Simulation summary

HSE predicts that a C dangling bond with three Si neighbors and an added F atom near the polar 4H-SiC/SiO2 interface (1.0 Å into the 4H-SiC from interface 2, the C face, (000-1), of 4H-SiC against SiO2) (remark: one site in one model) has a net magnetic moment (spin only) in charge state 0 of 0.00 Bohr magnetons, a nearest-neighbor distance of the F atom, to C, charge state 0 of 1.423 Å and an intrinsic atomic orbital charge, F atom, q = 0 of -0.32 e. rev-vdW-DF2//r2SCAN+rVV10 predicts that HNMe2 adsorbed on a free monolayer of MoS2, with one top S in 16 missing (coverage 0.72 per nm², intact) (remark: not checked against measurements) has an E_slab+ads − E_slab − E_ads,free of -0.38 eV. BEEF-vdW on rev-vdW-DF2 geometries gives an ordered monolayer of the phosphonic acid C11H25O4P (R-PO(OH)2 → RPO3H* + ½ H2, R = 11-hydroxyundecyl) on Mo(110) (clean surface) (4.77 molecules per nm², 1 per cell) (remark: this kind of calculation missed its lab check; such changes were mostly too negative) a WF shift vs. uncoated substrate of -2.14 eV. RPBE//rev-vdW-DF2 predicts that Cu(cyclo[CCH2CH2CHCHCH2CH2CH]) adsorbed on Al-terminated θ-CuAl2(001) (remark: the same calculation in rev-vdW-DF2 missed its lab check; the surface itself rearranges) has a formation energy with Cu(s), CH4(g) and H2(g) as reference states of 9.84 eV.